* the aqueous cleavage of the Si-O bond of SiF3-OAl(OH)3⁻ (a cluster model of a silicate of Al) by HF2⁻, 3 further explicit waters, etchant at 1 mol/L, associative path: LC-ωPBE-D3(BJ)/SMD//B3LYP-D4 (remark: this method missed its lab check; continuum solvation is poor at so high a charge; includes the metal's uptake of water; the metal may hold too few waters; forms with a further bridge, which can be much lower, were left out) Gibbs energy ΔG at 25 °C of the third intermediate (an adduct) referenced to infinitely separated reactants 6.4 kJ mol⁻¹, ΔG(isolated reactants → Si–O cleavage TS4) at 25 °C 34.3 kJ mol⁻¹, relative Gibbs energy of the post-reaction complex (25 °C, separated reactants as zero) -11.6 kJ mol⁻¹
* the aqueous oxidation of the Si-H bond of SiH(NH2)2-H (a cluster model of hydrogen-rich nitride or polysilazane) by HO2⁻, 3 further explicit waters, etchant at 1 mol/L, multistep oxidation: ωB97M-V/C-PCM//B3LYP-D4 (remark: this method missed its lab check) Gibbs energy ΔG at 25 °C of the third intermediate (an adduct) referenced to infinitely separated reactants -11.3 kJ mol⁻¹, relative Gibbs energy of the post-reaction complex (25 °C, separated reactants as zero) -436.1 kJ mol⁻¹
* cleavage of the B-N bond of the cluster B(NH₂)₂-NHB(NH₂)₂ (BN model) by water with H₃PO₄ participating, in aqueous media, 1 M etchant, 3 more waters treated explicitly, associative channel: ωB97M-V/SMD//B3LYP-D4 (remark: this method missed its lab check) Gibbs energy ΔG at 25 °C of the third intermediate (an adduct) referenced to infinitely separated reactants -54.2 kJ mol⁻¹, ΔG_TS4 relative to the sum of the isolated reactants (transfer of 3 H, T = 25 °C) 11.5 kJ mol⁻¹, G_rel of the 4th intermediate (adduct, 25 °C, separated reactants as reference) -38.7 kJ mol⁻¹, Gibbs free energy of the fifth transition state (B–N bond cleavage) relative to the separated reactants at 25 °C -2.7 kJ mol⁻¹, relative Gibbs energy of the post-reaction complex (25 °C, separated reactants as zero) -78.9 kJ mol⁻¹